Calculated properties

compound, symmetry, method, result
cubic Hf₆Co₇Ga₁₆ intermetallic, Fm3̄m, r2SCAN meta-GGA, 4p-projected electron count per Ga site in the occupied bands 2.3; Ga 4p-band center vs. EF (occupied states) -4.12 eV
Cs2NaPuAt6, Fm-3m, r2SCAN+rVV10, plutonium site moment 4.96 μ_B